Task: estimate the r²SCAN result for ScRh4CuAl2 [P4/mmm].
Answer: imaginary dielectric function ε2 (interband only) at 0.5 eV 40, imaginary dielectric function ε2 (interband only) at 0.75 eV 31, imaginary dielectric function ε2 (interband only) at 1 eV 29, imaginary dielectric function ε2 (interband only) at 1.25 eV 23, imaginary dielectric function ε2 (interband only) at 1.5 eV 23 and imaginary dielectric function ε2 (interband only) at 2 eV 21